alpha-Al2O3 (R-3c), Zr on Al's site, charge -1, spin 1, about C3 symmetry, nucleus: Al with 6 O at 1.82 to 2.01 Å, 3.45 Å from the atom with the most spin, mean of 3 alike
functional: HSE06 hybrid DFT
remark: the isotropic part lacks core polarization
isotropic ²⁷Al hyperfine coupling a: 9.25 MHz
axial ²⁷Al hyperfine coupling b (A∥ = a + 2b): 0.64 MHz

wurtzite aluminium nitride (P6_3mc, hexagonal), Ge at the N position, charge 0, spin 1/2, about C1 symmetry, nucleus: Al with 3 N at 1.85 to 1.89 Å and 1 Ge at 2.27 Å, 2.27 Å from the atom with the most spin
functional: r2SCAN on HSE06 geometries
remark: the isotropic part lacks core polarization
isotropic ²⁷Al hyperfine coupling a: 72.8 MHz
axial ²⁷Al hyperfine coupling b (A∥ = a + 2b): 13.6 MHz